Calculated properties

Within r²SCAN, Mg on Ga's site next to Te on As's site in zinc-blende GaAs (space group F-43m) (charge 0, atom: As with 3 Ga at 2.42 to 2.43 Å and 1 Mg at 2.51 Å, 2.5 Å from the defect) is found to have a Bader charge of As (ground state) of -0.95 e and a change in the Bader charge of As (from the perfect crystal) of -0.28 e.